First-principles data

Au on Si's site near the interface of HfO2/SiO2 on Si0.75Ge0.25(001) strained to Si, 3.0 Å into the Si0.75Ge0.25 from interface 1, the upper (001) face of Si0.75Ge0.25 against SiO2 by r2SCAN (remark: one site in one model) -> transition level above valence band of Si0.75Ge0.25 (0/-1) 0.11 eV
interstitial H near the interface of SiO2 on Si0.75Ge0.25(001) strained to Si, 0.6 Å into the amorphous SiO2 from interface 1, bonded to 1 Si at charge +1, bonded to 1 Si at charge -1 by TASK (remark: one site in one model; one charge is only metastable; includes a wider rearrangement of the stack; its rebonding leaves an atom further out short of a bond; the same calculation in HSE06 missed its lab check) -> transition level above valence band of Si0.75Ge0.25 (0/-1) 0.88 eV
N on Si's site near the interface of pseudomorphic Si0.75Ge0.25 on Si(001), 7.2 Å deep in Si, measured from interface 1 by TASK (remark: one site in one model; the same calculation in HSE06 missed its lab check) -> transition level above valence band of Si0.75Ge0.25 (0/-1) 0.53 eV